Compound; Space group; System; Functional; Remark; Result
In2Co3O8; No. 12; point defect In_i[0], 26 atoms per supercell; PBEsol; doubtful: a label or description may not fit the structure that was computed; "density of states within about 0.4 eV of the Fermi level 0.484 states/eV per atom; spin polarisation near the Fermi level -17.66 %; net spin moment of the cell 0.950 μB; largest spin moment on one atom 0.651 μB"
Mn6GeSi; P4/mmm; -; r²SCAN; -; "lattice constant a 3.726 Å; lattice constant c 7.347 Å"
Al2YbSi2; No. 164; -; HSE06; -; density of states within about 0.4 eV of the Fermi level 0.144 states/eV per atom
AlCo2Ge; No. 123; point defect v_Ge[0], 32 atoms per supercell; PBEsol; -; density of states within about 0.4 eV of the Fermi level 0.523 states/eV per atom